Within r²SCAN, a pair of substitutional Al and P atoms on the Mo sublattice of cubic Mo (#229) (supercell with 108 lattice sites) (remark: not checked against measurements; may not be converged with the k-mesh; only an order of magnitude, with no vibrational entropy) is found to have an equilibrium log₁₀[c$_{pair}$/(c$_1$ c$_2$)] in dilute solution at 100 °C (c$_1$ and c$_2$ for unpaired atoms, all concentrations per host atom) of 1.8 and an equilibrium log₁₀[c$_{pair}$/(c$_1$ c$_2$)] in dilute solution at 400 °C (c$_1$ and c$_2$ for unpaired atoms, all concentrations per host atom) of 1.7.